{"formula": "Si: the Si(001) surface with 1 P and 1 H added, structure a011e9", "xc": "PBEsol", "energy referenced to the starting point [eV]": -1.62}